r2SCAN meta-GGA run on tetragonal Ba₂CuZn₄Ga₃ (space group P4̄m2, #115) finished: states at the Fermi level = 0.40 per eV per atom
r2SCAN meta-GGA run on trigonal Ca₃YAl₈ (space group P3m1, #156) finished: mean Bader charge (Ca) = 1.26 e, mean Bader charge (Y) = 1.42 e, mean Bader charge (Al) = -0.65 e
r2SCAN meta-GGA run on rhombohedral EuZrP₂ (space group R3̄m, #166) finished: energy of formation = -1.56 eV per atom
r2SCAN shifted to the HSE06 gap run on orthorhombic K₂BC₃N₃ (space group Fdd2, #43) finished: onset of direct absorption at 1 per μm = 3.46 eV, calculated onset above band gap = 0.03 eV, onset of direct absorption at 10 per μm = 3.60 eV, direct absorption at 589 nm = 0.00 per μm, efficiency of an ideal solar cell 0.5 μm thick by direct absorption = 1.4 %